DFT results

Calculations on the reaction InClBr2(g) + e⁻ → InClBr(g) + Br⁻(g) with ωB97M-V//ωB97X-D3(BJ) (remark: not checked against measurements) yield a thermochemical threshold at 0 K of -0.12 eV. With r2SCAN-D4//ωB97X-D3(BJ), we obtain for the gas-phase dissociative ionization e⁻ + Hf(MeCp)Me(OMe) → Hf(MeCp)Me + OCH3⁺ (rearranged) + 2 e⁻ (remark: not checked against measurements) a thermochemical threshold at 0 K of 12.66 eV. Calculations on the gas-phase dissociative ionization e⁻ + MgCl(OSiMe3) → Mg(OSiMe3)⁺ (rearranged) + Cl + 2 e⁻ with r2SCAN-D4//ωB97X-D3(BJ) (remark: not checked against measurements) yield a thermochemical threshold at 0 K of 11.76 eV. Calculations on the gas-phase ion-pair formation e⁻ + SiMe2(NMe2) → SiMe2⁺ + NMe2⁻ + e⁻ with ωB97M-V//ωB97X-D3(BJ) (remark: not checked against measurements) yield a thermochemical threshold at 0 K of 10.05 eV. With B2GP-PLYP-D3(BJ)//ωB97X-D3(BJ), we obtain for the dissociative (e,2e) reaction of gas-phase InF2Br leading to neutral InFBr and the F⁺ ion (remark: not checked against measurements) a thermochemical threshold at 0 K of 21.72 eV. With r2SCAN-D4//ωB97X-D3(BJ), we obtain for the dissociative (e,2e) ionization of gas-phase In(CF3)3 to CF3⁺ and neutral In(CF3)2 (remark: not checked against measurements) a thermochemical threshold at 0 K of 11.29 eV. Calculations on the dissociative (e,2e) ionization of gas-phase PtO(OH) to OH⁺ and neutral PtO with B2GP-PLYP-D3(BJ)//ωB97X-D3(BJ) (remark: not checked against measurements; spin-contaminated) yield a thermochemical threshold at 0 K of 16.10 eV. With CCSD(T)//ωB97X-D3(BJ), we obtain for the gas-phase dissociative ionization e⁻ + InMe2(NSi2H6) → InMe(NSi2H6)⁺ + CH3 + 2 e⁻ (remark: not checked against measurements) a thermochemical threshold at 0 K of 9.06 eV. With B2GP-PLYP-D3(BJ)//ωB97X-D3(BJ), we obtain for the gas-phase ion-pair formation e⁻ + NbMe4 → NbMe3⁺ + CH3⁻ + e⁻ (remark: not checked against measurements) a thermochemical threshold at 0 K of 9.26 eV. With B2GP-PLYP-D3(BJ)//ωB97X-D3(BJ), we obtain for the gas-phase dissociative ionization e⁻ + Ru(CO)4(CNMe) → Ru(CO)3(CNMe) + CO⁺ + 2 e⁻ (CNMe: methyl isocyanide) (remark: not checked against measurements) a thermochemical threshold at 0 K of 15.44 eV. Calculations on the gas-phase dissociative ionization e⁻ + InMe2(SiMe3) → InMe2 + SiMe3⁺ + 2 e⁻ with ωB97M-V//ωB97X-D3(BJ) (remark: not checked against measurements) yield a thermochemical threshold at 0 K of 8.76 eV. With PBE0-D3(BJ)//ωB97X-D3(BJ), we obtain for the gas-phase dissociative ionization e⁻ + GaCl2(PH3) → GaCl(PH3) + Cl⁺ + 2 e⁻ (remark: not checked against measurements) a thermochemical threshold at 0 K of 15.40 eV. With B2GP-PLYP-D3(BJ)//ωB97X-D3(BJ), we obtain for the gas-phase dissociative ionization e⁻ + In(CH2tBu)Cl2 → InCl2⁺ + CH2tBu + 2 e⁻ (remark: not checked against measurements) a thermochemical threshold at 0 K of 10.79 eV. Calculations on the reaction TaH2Cl(g) + e⁻ → TaHCl(g) + H⁻(g) with PBE0-D3(BJ)//ωB97X-D3(BJ) (remark: not checked against measurements; a ground state's spin is unsure) yield a thermochemical threshold at 0 K of 2.54 eV. With PBE0-D3(BJ)//ωB97X-D3(BJ), we obtain for the reaction PtCl2(g) + e⁻ → PtCl(g) + Cl⁻(g) (remark: not checked against measurements) a thermochemical threshold at 0 K of 0.13 eV. With CCSD(T)//ωB97X-D3(BJ), we obtain for the gas-phase dissociative electron attachment e⁻ + CrCp → Cr⁻ + Cp (remark: not checked against measurements) a thermochemical threshold at 0 K of 2.00 eV.